Computed values

[harmonic transition-state theory on RPBE//rev-vdW-DF2] bond scission of adsorbed MoOCl that gives MoO* and Cl* on molybdenum (321): log10(k1/s⁻¹), forward step, T = 200 °C = 11.1, log10(k1/s⁻¹), forward step, T = 300 °C = 11.3, log10(k1/s⁻¹), forward step, T = 400 °C = 11.5, log10 of the reverse rate constant in s⁻¹ at 300 °C, per site at unit coverages = 6.7
[harmonic transition-state theory on optB88-vdW//rev-vdW-DF2] the reaction CH3CO* → CH3* + CO* on Ru(0001) (remark: the same calculation in rev-vdW-DF2 missed its lab check on barriers): log10(k1/s⁻¹), forward step, T = 200 °C = 2.7, log10(k1/s⁻¹), forward step, T = 300 °C = 4.4, log10(k1/s⁻¹), forward step, T = 400 °C = 5.6, log10 of the reverse rate constant in s⁻¹ at 300 °C, per site at unit coverages = -1.8